First-principles data

formula & system & method & remark & result \\
\hline
Ru(0001) B step with a triangular microfacet, Mn at every third edge position and a single Ru adatom at it & - & transition-state theory on r2SCAN+rVV10 with PBEsol's prefactor & this method missed its lab check on barriers; the program warned about an electronic state; functionals disagree on its spin; the added element's arrangement is assumed & rate per path of hopping on the terrace (25 °C) 390 s⁻¹; rate per path of hopping on the terrace (100 °C) 39000 s⁻¹; rate per path of hopping on the terrace (250 °C) 7.6e+06 s⁻¹; rate per path of hopping on the terrace (400 °C) 1.4e+08 s⁻¹ \\
clean NiAl(110) slab & surface Ni atom (bonded to 6 Al and 4 Ni, and to Zn of the adsorbate; 0.2 Å below the adsorbate-free surface's top heavy atom; one of 2 alike) beside reacted ZnMe2 (split into CH3Zn (on Al and Ni) and CH3 (on Al and Ni)), coverage 1.08 per nm² & r2SCAN ΔSCF on r2SCAN+rVV10 geometries & its lab check passed, but had no case like this; other products may be lower & core-level Ni 2p3/2 binding energy (from the Fermi level, calibrated to one measured line) 852.77 eV; core-level Ni 2p3/2 binding-energy shift (relative to the substrate's own line) -0.10 eV; initial-state part of the Ni 2p3/2 shift (relative to the substrate's own line) -0.10 eV; final-state (screening) part of the Ni 2p3/2 shift (relative to the substrate's own line) 0.00 eV \\
the gas-phase ion-pair formation e⁻ + Ni(EtCp)2 → Ni(EtCp)⁺ + EtCp⁻ + e⁻ & - & B2GP-PLYP-D3(BJ)//ωB97X-D3(BJ) & not checked against measurements; a ground state's spin is unsure & thermochemical threshold energy at 0 K 8.54 eV \\
ionizing electron–C$_{2}$F$_{5}$I collision in the gas phase that yields the CF$_{2}$I cation, a neutral CF$_{3}$ fragment and 2 free electrons & parent molecule: pentafluoroiodoethane & CCSD(T)//ωB97X-D3(BJ) & - & thermochemical threshold energy at 0 K 11.98 eV \\
gas-phase reaction GaMe2(OEt) → GaHMe2 + MeCHO & - & CCSD(T)//PBE0-D3(BJ) & not checked against measurements & reaction enthalpy at 298 K 136.4 kJ/mol \\
a free-standing (110) film of 6 cation layers cut from tetragonal (P42/nmc) ZrO2 & indexed on a 3.6 × 3.6 × 5.2 Å cell, with 1 × (O replaced by 2 Cl) on each face per 26 Å² cell & HSE06 on r2SCAN+rVV10 geometries & not checked against measurements; it may have no barrier to the lower form; only metastable & surface energy (mean of both faces, relative to the crystal and free HCl and H2O at 0 K) 1.03 J/m2; energy relative to the bulk monoclinic (P21/c) phase and free HCl and H2O at 0 K 379.8 meV per cation; energy change from the bare film (per O replaced by 2 Cl, taking up HCl and giving off H2O, negative if favorable) -1.239 eV; magnitude of the difference between its faces' vacuum levels 0.02 eV; change in ionisation energy from the bare film (from the bulk band edge, mean of both faces) 0.91 eV \\
gas-phase EI fragmentation pathway CCl$_{2}$Br$_{2}$ + e⁻ → CClBr$_{2}$ + Cl⁺ + 2e⁻ & - & ωB97M-V//ωB97X-D3(BJ) & - & thermochemical threshold energy at 0 K 15.92 eV \\
gas-phase reaction TeH(NMe2) → TeH + NMe2 & - & ωB97M(2)//PBE0-D3(BJ) & not checked against measurements; spin-orbit coupling is treated only roughly & bond dissociation enthalpy at 298 K 175.6 kJ/mol \\
bare W(110) slab & TaCl5 adsorbed on a full inhibitor layer of (dimethylamino)trimethylsilane (bound by SiMe3(NMe2) → SiC5H14N* + ½ H2; 2.0 per nm²), less one molecule per cell,, 1.48 nm² cell & transition-state theory on rev-vdW-DF2//r2SCAN+rVV10 & not checked against measurements; with estimated vibrations & Arrhenius activation energy of molecular desorption (400 °C) 4.51 eV; log10 of the rate constant of molecular desorption in s⁻¹ (250 °C) -25.7; log10 of the rate constant of molecular desorption in s⁻¹ (400 °C) -15.9; log10 of the rate constant of molecular desorption in s⁻¹ (550 °C) -9.8 \\
InGaZnO$_{4}$ (amorphous, quench rate = 3 K/ps) & metal with a share of the trapped electrons at an O vacancy holding one H (charge -1; with two electrons trapped on metals) & LAK ΔSCF on r2SCAN geometries & not checked against measurements; a learned potential made the glass; most sites may ionize in a larger cell; most sites are probably less stable than at charge +1 & scatter (1σ) of the core-level Zn 2p binding-energy shift (over 6 sites where that is Zn) 0.23 eV \\
monoclinic Hf$_{0.5}$Zr$_{0.5}$O$_{2}$, space group P21/c, doped with strontium (3.12% of cation sites) and containing 1.56% compensating oxygen vacancies & clamped to the polar phase's (001) plane at +3% biaxial strain, in its own lowest orientation, one quasi-random Zr16Hf15SrO63 cell & GGA-PBEsol & not checked against measurements & computed band gap (counting any defect levels) 3.78 eV \\
dried amorphous SiO2, with strained, exposed Si and 1.4 free OH per nm² & surface Si atom (bonded to 3 O, and to F of the adsorbate; 1.2 Å below the adsorbate-free surface's top heavy atom) beside reacted F2 (split into 2 × F (on Si)), coverage 0.69 per nm² & r2SCAN ΔSCF on r2SCAN+rVV10 geometries & its lab check passed, but had no case like this; one small patch, and a learned potential made the glass; the surface is metastable, as it has a lower form; other products may be lower & core-level Si 2p3/2 binding energy (from the vacuum level of the adsorbate-free surface, calibrated to one measured line) 109.22 eV; core-level Si 2p3/2 binding-energy shift (relative to the substrate's own line) 0.41 eV; initial-state part of the Si 2p3/2 shift (relative to the substrate's own line) 0.09 eV; final-state (screening) part of the Si 2p3/2 shift (relative to the substrate's own line) 0.32 eV \\
interstitial H in amorphous In-Ga-Zn oxide (In:Ga:Zn = 3:1:2) & - & r²SCAN & a learned potential made the glass; not checked against measurements; the RPA puts such levels lower in energy; some of its traps are shallow in r2SCAN, and may ionise in a larger cell & standard deviation over sites of the transition level (+1/-1) 0.26 eV; standard deviation over sites of the transition level (+1/-1, after any downhill hop at each charge) 0.25 eV \\
gas-phase reaction Si(CH3)3(N(CH3)2) + HOSiH2OSiH2OH → Si(CH3)3(OSiH2OSiH2OH) + HN(CH3)2 & second reactant: a molecular model of a pair of neighbouring silanols; surface modeled: silica & r2SCAN-D4//ωB97X-D3(BJ) & not checked against measurements & reaction enthalpy at 298 K -74.1 kJ/mol \\
SiH$_{3}$(NiPr$_{2}$) on Si(111) whose top Si atoms each carry one CH$_{3}$ & coverage 0.87 per nm², intact & r2SCAN+rVV10 & not checked against measurements & adsorption energy (negative if bound) -0.42 eV \\
one W atom on free-standing monolayer graphene with a pore from four removed atoms (one C and its three nearest neighbours) edged by 6 atoms each bearing one H & at the transition state for passing through & r2SCAN+rVV10 & - & distance from the sheet's mid-plane 0.57 Å; Bader charge of W 1.00 e; Hirshfeld moment of W 3.30 μB; net spin moment 4 μB; shortest W-H distance 2.08 Å; shortest W-C distance 2.13 Å \\
hydroxylated m-HfO$_{2}$($\bar{1}$11) with 2.3 terminal and 2.3 bridging OH groups per nm² & reaction O-Hf(NEt2)3* + H2O → O-Hf(NEt2)2(OH)* + HNEt2 (co-reactant's ligand exchange; following O-H* + Hf(NEt2)4 → O-Hf(NEt2)3* + HNEt2; the grafted Hf is bonded to two O of the surface), 1.31 nm² cell & transition-state theory on ωB97M-V//r2SCAN+rVV10 & r2SCAN+rVV10 missed its lab check on barriers; a higher saddle may lie on the way; the barrier may be largely the molecule's release from another site & log10 of the rate of crossing the barrier in s⁻¹ (from the gas at 1 Torr, per free site, 300 °C) -2.8; log10 of the rate of crossing the barrier in s⁻¹ (from the gas at 1 Torr, per free site, 400 °C) -2.1; log10 of the rate constant of crossing the barrier in s⁻¹ (from the adsorbed state, 100 °C) -10.8; log10 of the rate constant of crossing the barrier in s⁻¹ (from the adsorbed state, 200 °C) -5.8; log10 of the rate constant of crossing the barrier in s⁻¹ (from the adsorbed state, 300 °C) -2.5; log10 of the rate constant of crossing the barrier in s⁻¹ (from the adsorbed state, 400 °C) -0.2 \\
second intermediate in the aqueous cleavage of the Si-O bond of Si(OH)2F-OSi(OH)3 (a cluster model of SiO2) by HF2⁻ with NH4⁺ & 3 further explicit waters, etchant at 1 mol/L, its parts already together, associative path; at this point: adduct & B3LYP-D4/C-PCM & - & Si-O distance (bond to the leaving group) 1.927 Å \\
fluorine-doped silicate glass (SiOF) with 7 at% F (Si$_{36}$F$_{8}$O$_{68}$ supercell) & one Ne atom, at one cell's bottleneck, in a ring of 8 Si and 8 O atoms, centred 1.78 Å from the nearest atom of the undisturbed glass, closest contact Ne to F 2.37 Å, at the transition state & r2SCAN+rVV10 & the glass is a bond-switching model; the top is approximate, as no saddle converged & harmonic wavenumber of the guest with the glass held still (highest mode) 210 cm-1; harmonic wavenumber of the guest with the glass held still (2nd highest mode) 170 cm-1 \\
Ni/Si-terminated NiSi(111) with F in a subsurface interstitial position & axes b < a < c, the most weakly bound atom of an adsorbed layer of 5.2 F atoms/nm² (4 per cell), with the others left on the surface, most stable site up to 2.15 Å deep & RPBE on rescaled rev-vdW-DF2 geometries & the same calculation in rev-vdW-DF2 missed its lab check on pure metals; metastable, as a structure with another adatom moved lies lower & energy relative to F on the surface 4.03 eV \\
formation of Ti(SiH$_{2}$CH$_{3}$)Cl$_{3}$ from Ti(CH$_{3}$)Cl$_{3}$ and SiH$_{2}$ via gas-phase insertion & - & transition-state theory with Eckart tunneling on ωB97M-V//ωB97X-D3(BJ) & this method missed its lab check on rates; overstated, as the saddle lies below the reactants; may be far slower at low pressure & log10 of the reaction probability per collision (100 °C, high-pressure limit) -3.7; log10 of the reaction probability per collision (200 °C, high-pressure limit) -3.8; log10 of the reaction probability per collision (300 °C, high-pressure limit) -3.8; log10 of the reaction probability per collision (400 °C, high-pressure limit) -3.8 \\
amorphous indium zinc oxide with an atomic In:Zn ratio of 1:5 & O atom (bonded to 4 Zn at 1.92 to 2.02 Å) (the lower in coupling of 2 such), defect-free, quenched sample 2 & r2SCAN with semicore states & such values missed their lab check; a learned potential made the glass & quadrupole coupling C_Q of ¹⁷O -2.59 MHz \\
isolated neutral Si–Sc atom pair & lowest electronic state found, classical scattering by the repulsive part of the potential, by centre-of-mass energy & scalar-relativistic ωB97M-V & not checked against measurements & momentum-transfer cross section (at 100 eV) 3.26 Å²; momentum-transfer cross section (at 300 eV) 1.85 Å²; momentum-transfer cross section (at 1000 eV) 0.800 Å²; momentum-transfer cross section (at 3000 eV) 0.352 Å² \\
Si–O bond cleavage in Si(OH)$_{2}$F-OSi(OH)$_{3}$ (a cluster model of SiO$_{2}$) by aqueous F⁻ in the presence of NH$_{4}$⁺ & 3 further explicit waters, etchant at 1 mol/L, its parts already together, associative path & PBE0-D3(BJ)/SMD//B3LYP-D4 & this method missed its lab check & Gibbs energy barrier at 25 °C (largest rise from the reactants or any minimum reached first) 60.3 kJ/mol; log10 of the Eyring rate per bond in s⁻¹ (25 °C, 1 mol/L of preassociated etchant) 2.2 \\
O atom transfer from adsorbed CH$_{3}$CO to the Al-terminated RuAl(100) surface, leaving CH$_{3}$C* & - & r2SCAN+rVV10//rev-vdW-DF2 & the same calculation in rev-vdW-DF2 missed its lab check & activation barrier from the adsorbed reactant 0.79 eV \\
elementary step *H$_{2}$O + *Cl → *HCl + *OH on the Si-terminated RhSi(011) surface (MnP structure, b < a < c) & - & optB88-vdW//rev-vdW-DF2 & not checked against measurements & reaction energy (each species adsorbed separately) 0.40 eV \\
H interstitial in 2:1:3 (In:Ga:Zn) amorphous In-Ga-Zn oxide & 162-atom sample no. 3 & HSE & a learned potential made the glass; not checked against measurements; the RPA puts such levels lower in energy & transition level below conduction band (+1/-1, between each charge's most stable site, counting only the hydride at -1) -0.86 eV; transition level below conduction band (+1/-1, between each charge's most stable site) -0.65 eV \\
amorphous In-Ga-Zn oxide (In:Ga:Zn = 1:3:2) & defect-free & LAK on r2SCAN geometries & such values missed their lab check, which had only other elements; a learned potential made the glass & mean size of the quadrupole coupling C_Q of ¹¹⁵In (mean over 6 quenched samples) 206 MHz; mean size of the quadrupole coupling C_Q of ¹¹⁵In (lowest of 6 quenched samples) 175 MHz; mean size of the quadrupole coupling C_Q of ¹¹⁵In (highest of 6 quenched samples) 248 MHz; scatter (1σ) of the mean size of the quadrupole coupling C_Q of ¹¹⁵In (over 6 quenched samples) 25 MHz \\
first-order saddle point on the gas-phase potential energy surface for Si(OCH$_{3}$)$_{3}$(CH$_{2}$CH$_{2}$CH$_{3}$) + Si(NH$_{2}$)$_{4}$ → Si(NH$_{2}$)(OCH$_{3}$)$_{2}$(CH$_{2}$CH$_{2}$CH$_{3}$) + Si(NH$_{2}$)$_{3}$(OCH$_{3}$) & singlet path, step 2 of 2; second reactant: a molecular model of an amino group; surface modeled: silicon nitride & ωB97X-D3(BJ) & - & magnitude of the imaginary frequency 92 cm-1; total Hirshfeld charge on the first reactant's atoms -0.02 e \\
a-In–Ga–Zn–O with cation ratio In:Ga:Zn = 1:3:6 & O atom (of a hydroxyl; neighbours Ga at 1.89 Å (which has 3 O), Ga at 1.95 Å (4 O); H at 0.988 Å; 0.99 Å from the defect) at an O vacancy holding two H (charge +2; as one H on metal and a hydroxyl; the missing O was bonded to 1 Ga and 3 Zn; nearest metals Ga at 1.7 Å, Zn at 2.0 Å, Zn at 2.1 Å, Zn at 2.4 Å and Ga at 3.3 Å) & LAK ΔSCF on r2SCAN geometries & a learned potential made the glass; includes a lasting rearrangement of the glass; without the cell's charged background, about 0.2 eV higher per unit of positive charge & core-level O 1s binding-energy shift (relative to its element's mean in the defect-free film) 2.03 eV \\
amorphous GeS2 & reaction S-S + HF → S-F + H-S of one molecule with one S-S bond, at one 2.05 Å bond picked as typical, with the attacked S bonded to 1 S and 1 Ge, and the leaving S to 2 S at an angle of 107° to the bond & r2SCAN+rVV10 & a learned potential made the glass & zero-point correction to the energy of the molecule beside the bond before it reacts (relative to the free gas and the empty glass) 0.05 eV; zero-point correction to the reaction energy (from the free gas and the empty glass) 0.02 eV \\
gas-phase dissociative electron attachment e⁻ + Sn(nBu)Cl2 → Sn(nBu)Cl + Cl⁻ & - & PBE0-D3(BJ)//ωB97X-D3(BJ) & not checked against measurements & thermochemical threshold energy at 0 K -0.89 eV \\